DFT results

Calculations on CeBa₂Li₂O₅ (C2/m, monoclinic) with Boltzmann equation in r2SCAN yield a mean lattice thermal conductivity in r2SCAN at 300 K of 3.64 W/(m K). Calculations on YInO3 (P63cm) (temperature: 300) with Boltzmann equation in r2SCAN yield a mean lattice thermal conductivity in r2SCAN at 300 K of 12.12 W/(m K), a lattice thermal conductivity in its worst direction at 300 K by the Boltzmann equation in r2SCAN of 11.85 W/(m K), a ratio of the best direction's lattice thermal conductivity to the worst's at 300 K by the Boltzmann equation in r2SCAN of 1.07, a mean width of the phonons, as a share of their frequency, in r2SCAN at 300 K of 1.8 % and a share of the lattice thermal conductivity that is tunnelling between modes at 300 K by the Boltzmann equation in r2SCAN of 5 %.